Calculated properties

| Compound | System | Method | Remark | Result |
|---|---|---|---|---|
| InGaZnO4 (amorphous, quench rate = 3 K/ps) | O atom (bonded to 1 In, 1 Ga and 2 Zn; 3.32 Å from the defect) at an O vacancy holding one H (charge +1; as H on metal; the missing O was bonded to 1 In and 2 Ga; nearest metals Ga at 1.5 Å, Ga at 2.0 Å, In at 2.5 Å, In at 3.2 Å and Ga at 3.6 Å) | HSE06 on r2SCAN geometries | such values missed their lab check; a learned potential made the glass; includes a lasting rearrangement of the glass | quadrupole coupling C_Q of ¹⁷O -3.46 MHz |
| Cu(111) (clean surface) | reaction RuO4 → RuO3* + O* at a full inhibitor layer of benzotriazole (bound by benzotriazole → C6H4N3* + ½ H2; 4.7 per nm²), less one molecule per cell,, 10 Pa gas pressure, 1.48 nm² cell | transition-state theory on r2SCAN+rVV10 | not checked against measurements; from a constrained structure, not a true saddle; its electronic state is in doubt; the adsorbed precursor is ionized, so this holds only at about one per cell; the inhibitors move aside, over an unknown barrier; the rate leaves out the wait in a deeper state, so may be far too fast; the top may be a constrained point on the way into the layer; with estimated vibrations | log10 of the net rate per site in s⁻¹, ignoring competing reactions (150 °C) 4.3; log10 of the net rate per site in s⁻¹, ignoring competing reactions (250 °C) 4.1; log10 of the net rate per site in s⁻¹, ignoring competing reactions (350 °C) 3.8 |
| surface-bound CH on the Ni-terminated (100) plane of delta-phase Ni2Si (unit-cell axes b < a < c) | in-plane cell area 1.05 nm² | rev-vdW-DF2 | the surface itself rearranges; at best metastable in rev-vdW-DF2 | work function (9.6 per nm²) 4.07 eV; mean Bader charge per adsorbate (9.6 per nm²) -1.03 e |
| free-standing wurtzite (P6_3mc) AlN(10-10) slab with 8 cation layers | without adsorbed species | r2SCAN+rVV10 | not checked against measurements | polar displacement in the film's middle as a share of the bulk's (along the bulk's direction) 100 %; polar displacement of the cations relative to the anions in the film's middle (in-plane magnitude) 0.589 Å; polar displacement of the cations relative to the anions in the film's middle (out-of-plane magnitude) 0.000 Å |
| bare Ir(111) | Mo atom (in F5Mo; bonded to 5 F, and to Ir of the surface) of the adsorbed product of the step MoF6 → MoF5* + F*, coverage 0.98 per nm² | PBEsol ΔSCF on r2SCAN+rVV10 geometries | its lab check passed, but had no case like this; its calibration, in a metal, may not carry over; the product may have lower forms; less sure for a transition metal in a compound | core-level Mo 3d5/2 binding energy (from the Fermi level, calibrated to one measured line) 230.36 eV |
| wurtzite AlN with Mg on 8.33% of the cation sites and Si on 8.33% of the cation sites | (0001) film at -1% biaxial strain, one quasi-random Al40Mg4Si4N48 cell | PBEsol | not checked against measurements | longitudinal sound speed along c at open circuit 10.82 km/s |
| monoclinic (P21/c) HfO2 with Al on 12.5% of the cation sites and compensating vacancies on 3.12% of the O sites | stress-free, one quasi-random Hf28Al4O62 cell | PBEsol | not checked against measurements | mean optical permittivity 4.79 |
| SiH2Cl2* on rutile SnO2(110) fluorinated with 4.7 on-top and 4.7 bridging F per nm² | coverage 0.78 per nm², reacted: split into SiF2Cl2 (with F2 from the surface, unbound) and H2 (unbound), 2 Si-H bonds opened and 1 H-H bond formed | RPBE-D3//r2SCAN+rVV10 | not checked against measurements; electrons probably enter the slab's conduction band, so it's sensitive to the cell and method; depends on the slab's thickness; other products may be lower | reactive adsorption energy from the gas (negative if exothermic) -2.28 eV |